DFT results

Calculations on the reactant complex of the gas-phase reaction HfCpCl3 + Si(OH)(OSiH3)3 → Hf(OSi(OSiH3)3)Cl3 + CpH (singlet; second reactant: a molecular model of a lone silanol; surface modeled: silica) with ωB97X-D3(BJ) yield an entropy at 298 K and 1 bar relative to the separated reactants of -229.0 J/(mol K) and a total Hirshfeld charge on the first reactant's atoms of -0.06 e.